Calculated properties

α-In$_{2}$Se$_{3}$-like monolayer Ga$_{2}$S$_{3}$ (at +2% biaxial strain, in a form with sixfold metals and the middle anion moved along a lattice vector, on the polar form's lattice) was studied in r2SCAN+rVV10 (remark: not checked against measurements), where its energy measured from that of the polar configuration equals 52.59 meV per 5-atom cell. Within r2SCAN, α-In$_{2}$Se$_{3}$-like monolayer In$_{2}$S$_{3}$ (in a form that is polar, but stacked as AbBaC, on the polar form's lattice) (remark: not checked against measurements) is found to have an energy measured from that of the polar configuration of 4.51 meV per 5-atom cell. Within r2SCAN+rVV10, α-In$_{2}$Se$_{3}$-like monolayer Ga$_{2}$Se$_{3}$ (lowest form kept from a search in a 1×2 cell, on the polar form's lattice, space group Pm) (remark: not checked against measurements; only roughly relaxed, and may have returned to the polar or another known form) is found to have an energy measured from that of the polar configuration of 7.00 meV per 5-atom cell, a magnitude of the electrostatic potential step across it of 1.120 V and a thickness measured from the bottom atomic plane to the top atomic plane of 7.22 angstrom. single-layer α-In$_{2}$Se$_{3}$ (at +2% biaxial strain, in a form with sixfold metals and the middle anion centred (AbCaB), on the polar form's lattice) was studied in r2SCAN (remark: not checked against measurements), where its energy measured from that of the polar configuration equals 235.76 meV per 5-atom cell.